First-principles data

Calculations on a (100)-oriented antiperovskite Sc3InN surface with DFT (r2SCAN) yield a r2SCAN E_ads(H2, molecular) of -0.35 eV.

Calculations on a (111)-oriented orthorhombic YNiC2 surface (Amm2) with DFT (r2SCAN) yield a r2SCAN E_ads(H2, molecular) of -0.23 eV.

Calculations on the (130) surface of Zr4AlN2 (Cmcm) with DFT (r2SCAN) yield a r2SCAN E_ads(H2, molecular) of -0.45 eV.

With DFT (r2SCAN), we obtain for a (210)-oriented cadmium(II) telluride surface a r2SCAN E_ads(H2, molecular) of -0.06 eV.